Computed values

Task: estimate the MACE-MPA-0 (machine-learned potential) result for InPd4Sb3 in Imm2, #44.
Answer: G_Hill 25.42 GPa, E_Hill 69.91 GPa, ν_VRH 0.375, polycrystalline longitudinal elastic wave velocity v_l 3.764 km/s, polycrystalline transverse sound velocity 1.683 km/s and Debye temperature (elastic) 205.1 K

Q: What does PET-OMAD-S+D3(BJ) (machine-learned potential) give for CdHgZnS3 in C2?
A: The G_Hill is 26.25 GPa, the E_Hill is 68.88 GPa, the ν_VRH is 0.312, the polycrystalline longitudinal elastic wave velocity v_l is 3.764 km/s, the polycrystalline transverse sound velocity is 1.968 km/s and the Debye temperature (elastic) is 244.1 K.